amorphous SiO2 with 4.1×10¹⁴ OH/cm², (2,4-dimethylpentadienyl)(ethylcyclopentadienyl)ruthenium adsorbed on a full inhibitor layer of bis(dimethylamino)dimethylsilane (bound by SiMe2(NMe2)2 + H* → SiC4H12N* + C2H7N; 2.1 per nm²), A = 1.45 nm², P = 10 Pa by transition-state theory on r2SCAN+rVV10 (remark: not checked against measurements; one patch of a glass that a learned potential made; the slab has a lower form; with estimated vibrations) -> log₁₀ of the equilibrium fractional surface coverage of the undissociated molecule at 250 °C, reactions excluded -8.1